First-principles data

We ran DFT-HSE06 on Ge on Al's site next to Ti on Al's site in wurtzite AlN (P63mc) (charge +1, spin 1/2, about Cs symmetry, nucleus: Al with 4 N at 1.88 to 1.91 Å, 3.02 Å from the atom with the most spin) (remark: the isotropic part lacks core polarization) and found that its isotropic ²⁷Al HFCC is 21.0 MHz and its ²⁷Al dipolar hyperfine coupling b (A∥ = a_iso + 2b) is 0.93 MHz.